First-principles data

grain boundary diffusion of P along the Σ5 (310)[001] symmetric tilt grain boundary in fcc Cu by PBEsol (remark: the same calculation in r2SCAN missed its lab check) → migration barrier of the pair of substitutional P and a vacancy on Cu sites (along [001]) 0.80 eV, migration barrier of the pair of substitutional P and a vacancy on Cu sites (along [1-30]) 1.18 eV, migration barrier of the P interstitial or interstitialcy (along [001]) 0.54 eV